According to r2SCAN+U, Fe12(BO3)(CO3)11 (P1) has a magnetization M of 0.02 Bohr magnetons per atom.
At the hybrid DFT (HSE06) level, La5Nd3O12 (I2_12_12_1) (remark: 4f moments left out) shows a magnetization M of 0.00 Bohr magnetons per atom.
At the r2SCAN+rVV10 level, CsHfV12Sn7Sb7 (P-6m2) shows a magnetization M of 0.00 Bohr magnetons per atom.
At the r2SCAN+rVV10 level, SrY2Al2Ge2Te3 (R3m) shows a magnetization M of 0.00 Bohr magnetons per atom.
According to hybrid DFT (HSE06), BeZnGeSiAs4 (I-4) has a magnetization M of 0.00 Bohr magnetons per atom.
At the DFT (r2SCAN) level, 6H-rubidium trifluorozincate shows a magnetization M of 0.00 Bohr magnetons per atom.
According to DFT (r2SCAN), Ta4InC3 (P6_3/mmc) has a magnetization M of 0.00 Bohr magnetons per atom.
At the DFT (r2SCAN) level, Ca2NiAu (P-1) shows a magnetization M of 0.00 Bohr magnetons per atom.
At the r2SCAN+rVV10 level, Sn2O3 (Iba2) shows a magnetization M of 0.00 Bohr magnetons per atom.
According to r2SCAN+rVV10, RuW17S36 (Amm2) has a magnetization M of 0.00 Bohr magnetons per atom.
According to DFT (r2SCAN), Ac4AsSe3 (Pm-3m) has a magnetization M of 0.00 Bohr magnetons per atom.
According to DFT (r2SCAN), Ag12Cu4TeBr15 (I-43m) has a magnetization M of 0.03 Bohr magnetons per atom.
According to DFT (r2SCAN), Ag6MgF12 (R-3) has a magnetization M of 0.21 Bohr magnetons per atom.
According to DFT (r2SCAN), BaMgIr (P4/nmm) has a magnetization M of 0.00 Bohr magnetons per atom.
At the HSEsol level, In2Ga4Si3O15 (P2_1/m) shows a magnetization M of 0.00 Bohr magnetons per atom.
According to DFT (PBEsol), AcNiC2 (Amm2) has a magnetization M of 0.00 Bohr magnetons per atom.
According to r2SCAN+rVV10, AgMgBeAlSe4 (I-4) has a magnetization M of 0.00 Bohr magnetons per atom.
According to r2SCAN+rVV10, Sc2Si2Te3Se2S (P1) has a magnetization M of 0.00 Bohr magnetons per atom.
At the DFT-LDA level, Cu24Al7Sb (Pm-3m) shows a magnetization M of 0.00 Bohr magnetons per atom.
At the DFT (r2SCAN) level, NaAgAl2(CO3)2(OH)4 (C2/m) shows a magnetization M of 0.00 Bohr magnetons per atom.
At the DFT (r2SCAN) level, Ru2AlSi (P4/mmm) shows a magnetization M of 0.00 Bohr magnetons per atom.
According to DFT (r2SCAN), ThV26 (Im-3m) (remark: the magnetic order is undecided) has a magnetization M of 0.00 Bohr magnetons per atom.
According to r2SCAN+rVV10, Hf2Se3 (Fddd) has a magnetization M of 0.00 Bohr magnetons per atom.
According to r2SCAN+rVV10, In2Cr3Cl8 (P-3m1) (remark: the magnetic order is undecided) has a magnetization M of 0.92 Bohr magnetons per atom.